| formula | symmetry | functional | net moment [μB per atom] |
|---|---|---|---|
| Co6Rh4PtIr | P1, No. 1 | r2SCAN | 1.41 |